Computed values

Within GGA-PBEsol, antimony at the selenium position (Sb_Se) in Na3NbS2Se2 (Fmm2, no. 42) (1 in every 8 substituted) is found to have a total spin magnetic moment of the cell of 1 μ_B and a highest spin moment of any atom of 0.305 μ_B. Lithium at the zinc position (Li_Zn) in Ca3ZnMnO6 (R-3c, no. 167) (1 in every 4 substituted) was studied in r²SCAN+rVV10 (remark: not the ground state), where its total spin magnetic moment of the cell equals 11 μ_B and its highest spin moment of any atom equals 2.543 μ_B.